Simulation summary

ordered CoSi0.25Ge0.75 (R3, #146), +3% (0001) biaxial strain
functional: PBE
εzz (z normal to the (0001) plane): -1.768 %

ZrSnS4 (P-4m2, #115), under an applied pressure of 2 GPa
functional: LDA
calculated VBM–CBM gap: 0.0 eV